First-principles data

r²SCAN+rVV10 run on zabuyelite (Li2CO3) in C2/c finished: cohesive energy = 5.30 eV per atom
r2SCAN meta-GGA run on rhombohedral rhodium sesquioxide in R-3c finished: cohesive energy = 4.75 eV per atom